Computed values

We ran LAK ΔSCF on r2SCAN geometries on an In atom (neighbours O at 2.03, 2.13, 2.22, 2.26, 2.41 and 2.41 Å; nearest metal Ga at 3.00 Å) in amorphous In-Ga-Zn oxide (In:Ga:Zn = 1:4:1) (defect-free, quenched sample 4) (remark: not checked against measurements; a learned potential made the glass) and found that its XPS chemical shift ΔE_b of the In 3d level relative to its mean in the defect-free film is 0.42 eV.